Simulation summary

2×1-reconstructed Si(001) with rebonded SB steps, otherwise H-terminated, reaction SiH3CH3(g) → SiH2CH3* + H* (dissociative adsorption) at the two atoms of the upper terrace's last dimer (bare Si and bare Si), 4.73 nm² simulation cell by r2SCAN+rVV10 -> length of the new Si-Si bond in the product 2.34 Å, length of the new H-Si bond in the product 1.50 Å